Simulation summary

According to r2SCAN molecular dynamics, the recoil ejection of AlCl from the surface of α-Al2O3(0001), initially bare, with O replaced by 2 Cl at 2.9 per nm² (kick along the outward normal to the group fragment of 1 Al and 1 Cl as a whole with ligands that it shared with its neighbours, which has 3 Al-O and 1 Cl-Al bonds to the surface and whose Al lies 2.31 Å below the highest atom, 1.37 nm² cell at 0 K, one trajectory after a recoil of 22.56 eV) has a force pulling the fragment of 1 Al and 1 Cl back (at 60.58 fs) of 0.57 eV/Å, a force pulling the fragment of 1 Al and 1 Cl back (at 72.69 fs) of 0.41 eV/Å, a force pulling the fragment of 1 Al and 1 Cl back (at 85.25 fs) of 0.34 eV/Å and a force pulling the fragment of 1 Al and 1 Cl back (at 96.45 fs) of 0.24 eV/Å.